A defect pair of a Pt substitutional and a S substitutional in diamond cubic elemental silicon (charge +1, spin 1/2, about C1 symmetry, nucleus: Si with 4 Si at 2.35 to 2.37 Å, 5.97 Å from the atom with the most spin) was studied in hybrid DFT (HSE06) (remark: the isotropic part lacks core polarization), where its eigenvalue of A(²⁹Si) closest to zero equals -17.3 MHz, its middle principal silicon-29 HFC value by magnitude equals -17.8 MHz and its silicon-29 hyperfine interaction along the principal axis of strongest coupling equals -26.9 MHz. B on Si's site next to Si on N's site in beta-Si3N4 in P63/m (charge +1, spin 1/2, on the N site with 3 Si at a mean 1.73 Å, about C1 symmetry, nucleus: Si with 4 N at 1.72 to 1.75 Å, 4.04 Å from the atom with the most spin) was studied in hybrid DFT (HSE06) (remark: the isotropic part lacks core polarization), where its eigenvalue of A(²⁹Si) closest to zero equals -17.7 MHz, its middle principal silicon-29 HFC value by magnitude equals -17.9 MHz and its silicon-29 hyperfine interaction along the principal axis of strongest coupling equals -24.0 MHz. Within hybrid DFT (HSE06), a defect pair of a Sc dopant on a Si site and a C vacancy defect in 4H-carborundum in P6₃mc (4H polytype, charge -2, spin 1/2, on the hexagonal site of C and the quasi-cubic site of Si, about Cs symmetry, nucleus: Si with 3 C at 1.91 to 1.92 Å, 2.67 Å from the atom with the most spin) (remark: the isotropic part lacks core polarization) is found to have an eigenvalue of A(²⁹Si) closest to zero of 24.8 MHz, a middle principal silicon-29 HFC value by magnitude of 25.4 MHz and a silicon-29 hyperfine interaction along the principal axis of strongest coupling of 28.1 MHz. Within hybrid DFT (HSE06), a defect pair of an Al dopant on an Y site and a Si dopant on an Y site in cubic yttrium(III) oxide (charge 0, spin 1/2, on the Y site with 6 O at a mean 2.28 Å and the Y site with 6 O at a mean 2.28 Å, about C1 symmetry, nucleus: Si with 4 O at 1.66 to 1.69 Å, part of the defect, 3.81 Å from the atom with the most spin) (remark: this charge is never the stable one; the isotropic part lacks core polarization) is found to have an eigenvalue of A(²⁹Si) closest to zero of -17.6 MHz, a middle principal silicon-29 HFC value by magnitude of -17.8 MHz and a silicon-29 hyperfine interaction along the principal axis of strongest coupling of -19.7 MHz. A defect pair of an Al dopant on a Si site and a Ti dopant on a Hf site in zircon-type hafnium orthosilicate (charge 0, spin 1/2, about Cs symmetry, nucleus: Si with 4 O at 1.61 to 1.64 Å, 3.88 Å from the atom with the most spin) was studied in hybrid DFT (HSE06) (remark: the isotropic part lacks core polarization), where its eigenvalue of A(²⁹Si) closest to zero equals 0.81 MHz, its middle principal silicon-29 HFC value by magnitude equals 1.42 MHz and its silicon-29 hyperfine interaction along the principal axis of strongest coupling equals 1.52 MHz. Si on La's site next to a vacancy of O in hexagonal La2O3 in P-3m1 (charge +2, spin 1/2, on the O site with 6 La at a mean 2.73 Å, about Cs symmetry, nucleus: Si with 4 O at 1.65 to 1.68 Å, part of the defect, 6.0 Å from the atom with the most spin) was studied in hybrid DFT (HSE06) (remark: the isotropic part lacks core polarization), where its eigenvalue of A(²⁹Si) closest to zero equals 0.64 MHz, its middle principal silicon-29 HFC value by magnitude equals 1.25 MHz and its silicon-29 hyperfine interaction along the principal axis of strongest coupling equals 1.30 MHz. Nb on Si's site in zinc-blende SiGe in F-43m (an ordered alloy, charge -1, spin 1, about Td symmetry, nucleus: Si with 4 Ge at 2.38 to 2.40 Å, 3.96 Å from the atom with the most spin, mean of 12 alike) was studied in hybrid DFT (HSE06) (remark: the isotropic part lacks core polarization), where its eigenvalue of A(²⁹Si) closest to zero equals -20.2 MHz, its middle principal silicon-29 HFC value by magnitude equals -20.2 MHz and its silicon-29 hyperfine interaction along the principal axis of strongest coupling equals -22.3 MHz. A defect pair of a C dopant on a Si site and a Hf dopant on a Si site in alpha-quartz silicon dioxide (charge +1, spin 1/2, about C1 symmetry, nucleus: Si with 4 O at 1.60 to 1.62 Å, 3.38 Å from the atom with the most spin) was studied in hybrid DFT (HSE06) (remark: the isotropic part lacks core polarization), where its eigenvalue of A(²⁹Si) closest to zero equals 0.28 MHz, its middle principal silicon-29 HFC value by magnitude equals 1.78 MHz and its silicon-29 hyperfine interaction along the principal axis of strongest coupling equals 1.92 MHz. Within hybrid DFT (HSE06), a Sc dopant on a Si site in sinoite (disilicon dinitride oxide) (charge 0, spin 1/2, about C1 symmetry, nucleus: Si with 1 O at 1.62 Å and 3 N at 1.71 to 1.75 Å, 1.75 Å from the atom with the most spin) (remark: the isotropic part lacks core polarization) is found to have an eigenvalue of A(²⁹Si) closest to zero of 26.6 MHz, a middle principal silicon-29 HFC value by magnitude of 27.0 MHz and a silicon-29 hyperfine interaction along the principal axis of strongest coupling of 27.3 MHz.